DFT results

Calculations on Li substituting for Pd in La2PdAgSb4 [P-4m2] (1 in 4) with r2SCAN-L (remark: doubtful: it includes the strain energy of another functional's geometry) yield a substitution energy E_sub of -0.55 eV. Calculations on neutral v_Rh in tetragonal La₂Rh₂Pd₄B [No. 123] (36-atom host supercell) with hybrid DFT (HSE06) yield an electronic DOS in a window of about ±0.4 eV centered on the Fermi energy of 0.148 states/eV per atom. With TASK, we obtain for the (100) surface of AgZnAsO4 [I-4] (7.5 Å film) a valence band maximum below the vacuum level of 6.62 eV. Calculations on monoclinic LaWO₄ [No. 15] with DFT (r2SCAN) yield a ρ of 7.850 g/cm3, an avg. NN distance rNN of 1.993 Å, a unit cell dimension a of 6.996 Å, a b of 11.62 Å, a c-axis length of 5.122 Å and a lattice parameter β (conventional cell) of 128.2 °. With DFT (r2SCAN), we obtain for neutral Va_Ta (site 2 of 3) in rhombohedral Ta₃TiVC₅ [No. 160] (40-atom supercell, referenced to the pure elements) an energy of formation of 5.61 eV. With HSEsol, we obtain for the (010) face of orthorhombic Rh₂Si [No. 62] (film thickness 7.8 Å) an electronic DOS in a window of about ±0.2 eV centered on the Fermi energy of 0.531 states/eV per atom. With DFT (r2SCAN), we obtain for the (010) face of orthorhombic Y₆Au₅Sn [No. 65] (film thickness 22.8 Å) an avg. NN distance rNN of 3.038 Å, a vertical distance between the film's topmost and bottommost nuclei of 20.59 Å and a minimum atomic pair distance r_min of 2.956 Å. With r2SCAN+D3(BJ), we obtain for the (101̄1) face of rhombohedral Cu₇Al₆ [No. 166] (film thickness 12.4 Å) a WF of 4.55 eV. Calculations on the (010) face of monoclinic B₄PAs₂Sb [No. 8] (film thickness 5.1 Å) with HISS+SOC yield a computed smallest direct gap of 0.280 eV. With SOGGA, we obtain for tetragonal RuNbO₄ [No. 109] an electronic DOS in a window of about ±0.4 eV centered on the Fermi energy of 0.393 states/eV per atom, a spin polarization near the Fermi level of -5.20 % and a highest spin magnetic moment among all atomic sites of 0.490 μ_B. With hybrid DFT (HSE06), we obtain for As_B in cubic CuBC₄N₄ [No. 215] (1/4 substitution) a substitution energy E_sub of 4.34 eV. Calculations on tetragonal Cs₂Rb₂OAt₂ [No. 139] with PET-MAD-S 1.6 (machine-learned potential) (remark: without LO-TO splitting) yield a top zone-centre optical mode of 225 1/cm. With OFR2, we obtain for La_Ca (next to 3 Ba, 1 Ca and 4 Sr) in rhombohedral Ba₂Sr₂Ca₃ [No. 166] (1/12 substitution) an electronic DOS in a window of about ±0.4 eV centered on the Fermi energy of 1.485 states/eV per atom. With HISS, we obtain for the (001) face of monoclinic ordered In₀.₅Ga₀.₅S [No. 15] (film thickness 11.9 Å) a computed smallest direct gap of 2.111 eV. With HISS, we obtain for Cl_S (next to 1 Sb) in triclinic Rb₂Ba₃Cu₂Sb₂S₁₀ [No. 2] (1/20 substitution) (remark: doubtful) a computed largest gap near EF of 1.409 eV. Calculations on monoclinic ordered SrMo₀.₅W₁.₅S₆ [No. 5] with mBEEF (remark: doubtful: it includes the strain energy of another functional's geometry) yield an E_mix (ref. SrW₂S₆ and SrMo₂S₆, both C2/m) of -1.677 meV per atom.